{"compound": "amorphous form of Ga2O3", "system": "O atom (neighbours Ga at 1.81 Å (which has 3 O), Ga at 1.89 Å (4 O), Ga at 1.97 Å (6 O); 2.83 Å from the defect) at an O vacancy (charge 0; the missing O was bonded to 3 Ga; nearest metals Ga at 1.3 Å, Ga at 1.8 Å, Ga at 1.9 Å, Ga at 3.2 Å and Ga at 3.4 Å), spectrum broadened by 1 eV, photon energies calibrated using the experimental ZnO peak", "method": "r²SCAN with a full core hole", "remark": "not checked against measurements; a learned potential made the glass; includes a lasting rearrangement of the glass", "cross section at the 1st of 3 maxima in the O K-edge NEXAFS spectrum [Mb]": 1.16, "maximum cross-section σ_max of O K-edge absorption peak 2 of 3 [Mb]": 0.92, "O K-edge XAS peak height (absolute cross section, 3rd of 3 peaks) [Mb]": 0.60}
{"compound": "W", "space_group": "Im-3m, No. 229", "system": "C trapped at a vacancy, C with 5 neighboring W, incl. vacancy formation, μ_C from diamond", "method": "RPBE on rescaled r²SCAN geometries", "remark": "not checked against measurements", "heat of solution without zero-point correction [eV]": 3.11}
{"compound": "reaction N2H4* → 2 NH2* on Ru(0001) precovered with 1.9 (EtCp) per nm²", "system": "lateral cell area: 1.59 nm²", "method": "optB88-vdW//rev-vdW-DF2", "remark": "the same calculation in rev-vdW-DF2 missed its lab check on clean surfaces' barriers", "forward activation barrier from the adsorbed reactant [eV]": 0.22, "activation energy of the reverse reaction from the separately adsorbed products [eV]": 2.08}
{"compound": "anatase TiO2:Er,F (1 Er replacing Ti, 1 F replacing O, 8-formula-unit cell)", "system": "lowest arrangement found, stress-free, space group Cmm2", "method": "r²SCAN+rVV10", "remark": "not checked against measurements; 4f levels left out", "VBM O fraction": 0.94, "normalized projection of the CBM onto Ti atoms": 0.98}